Computed values

a 4-layer stack of BN in Ab Bc Ca Ac stacking (sites lettered from the bottom, anions in capitals) was studied in DFT (LDA) (remark: not checked against measurements; the LDA lacks long-range dispersion), where its interlayer adhesion energy per interface equals 10.18 meV/Å².

Within DFT (LDA), a 5-layer stack of WS2 in AbA BaB AcA CaC AcA stacking (atomic planes listed from the bottom, A/B/C for anions and a/b/c for cations) (remark: not checked against measurements; the LDA lacks long-range dispersion) is found to have an interlayer adhesion energy per interface of 12.53 meV/Å².

a stack of α-In2Se3 (fourfold side down), α-In2Se3 (fourfold side down) and α-In2Se3 (fourfold side up) (bottom to top) in AbBcA CaAbC BaCcB stacking (atomic planes listed from the bottom, A/B/C for anions and a/b/c for cations) was studied in optB86b-vdW (remark: not checked against measurements; rough, as the gap is nearly or fully closed), where its interlayer adhesion energy per interface equals 19.84 meV/Å², its dipole potential step (upper vacuum relative to lower vacuum) equals -688.0 mV and its 2D electric polarization along the upward surface normal equals -6.092 pC/m.

a 0°-aligned MoS$_{2}$ bilayer undergoing interlayer slip from AbA-BcB to AbA-CaC stacking (biaxial strain of +2%, stacking sequence read from the bottom up, capital letters denote anions) was studied in optB86b-vdW (remark: not checked against measurements; sensitive to the choice of valence shells), where its energy per unit area required to separate the layers equals 24.80 meV/Å², its E$_{barrier}$ for interlayer sliding equals 16.75 meV per unit cell, its area-normalized sliding barrier equals 1.860 meV/Å² and its maximum shear stress along the interlayer sliding path equals 507 MPa.

a 5-layer stack of WSe2 in AbA BcB CaC AbA BaB stacking (sites lettered from the bottom, anions in capitals) was studied in DFT (LDA) (remark: not checked against measurements; the LDA lacks long-range dispersion), where its interlayer adhesion energy per interface equals 12.70 meV/Å².

a bilayer of α-In2Se3-type Ga2S3 (fourfold side down) on α-In2Se3-type Ga2S3 (fourfold side up) sliding from AcBbA BcCaB to AcBbA CaAbC stacking (atomic planes listed from the bottom, A/B/C for anions and a/b/c for cations) was studied in rev-vdW-DF2 (remark: not checked against measurements; sensitive to the choice of valence shells), where its energy per unit area required to separate the layers equals 15.92 meV/Å² and its maximum shear stress along the interlayer sliding path equals 298 MPa.

a 4-layer stack of H-MoTe2 in AbA BcB AbA BaB stacking (sites lettered from the bottom, anions in capitals) was studied in DFT (LDA) (remark: not checked against measurements; the LDA lacks long-range dispersion), where its interlayer adhesion energy per interface equals 14.28 meV/Å².

a bilayer of H-MoSTe (S-Mo-Te from the bottom) on MoSe2 sliding from AbA BaB to AbA CbC stacking (sites labeled bottom to top, uppercase for anions and lowercase for cations, strained to the same lattice parameter) was studied in DFT (LDA) (remark: not checked against measurements; the LDA lacks long-range dispersion), where its areal interlayer binding energy with AbA BaB stacking order equals 13.56 meV/Å².

Within rev-vdW-DF2, an antiparallel bilayer of HfSe2 sliding from AbC AcB to AbC BaC stacking (sites lettered from the bottom, anions in capitals) (remark: not checked against measurements; sensitive to the choice of valence shells) is found to have an energy per unit area required to separate the layers of 18.50 meV/Å², an E$_{barrier}$ for interlayer sliding of 13.09 meV per unit cell, an area-normalized sliding barrier of 1.084 meV/Å² and a maximum shear stress along the interlayer sliding path of 254 MPa.

Within r²SCAN+rVV10, a 3-layer stack of InSe in AbbA CaaC AbbA stacking (atomic planes listed from the bottom, A/B/C for anions and a/b/c for cations) (remark: not checked against measurements) is found to have an interlayer adhesion energy per interface of 14.85 meV/Å², a dipole potential step (upper vacuum relative to lower vacuum) of 0.0 mV and a 2D electric polarization along the upward surface normal of 0.000 pC/m.

Within optB86b-vdW, an antiparallel bilayer of WSi2N4 on MoSi2N4 sliding from AbBcBbA BaAcAaB to AbBcBbA CbBaBbC stacking (sites labeled bottom to top, uppercase for anions and lowercase for cations, strained to the same lattice parameter) (remark: not checked against measurements; sensitive to the choice of valence shells) is found to have an interlayer binding energy (in AbBcBbA BaAcAaB stacking) of 29.56 meV/Å², a sliding barrier (out of AbBcBbA BaAcAaB stacking) of 39.03 meV per unit cell, a sliding barrier per area (out of AbBcBbA BaAcAaB stacking) of 5.338 meV/Å², a sliding barrier (out of AbBcBbA CbBaBbC stacking) of 0.63 meV per unit cell and a peak interlayer shear stress (out of AbBcBbA BaAcAaB stacking) of 1110 MPa.

a 0°-aligned MoSe$_{2}$ bilayer undergoing interlayer slip from AbA-BcB to AbA-CaC stacking (atomic planes listed from the bottom, A/B/C for anions and a/b/c for cations) was studied in optB86b-vdW (remark: not checked against measurements; sensitive to the choice of valence shells), where its energy per unit area required to separate the layers equals 24.84 meV/Å², its E$_{barrier}$ for interlayer sliding equals 16.81 meV per unit cell, its area-normalized sliding barrier equals 1.792 meV/Å² and its maximum shear stress along the interlayer sliding path equals 478 MPa.

bilayer HfS$_{2}$ in antiparallel alignment as it slides from the AbC AcB to the AbC BaC configuration (biaxial strain of +2%, stacking sequence read from the bottom up, capital letters denote anions) was studied in DFT (LDA) (remark: not checked against measurements; the LDA lacks long-range dispersion), where its energy per unit area required to separate the layers equals 9.97 meV/Å².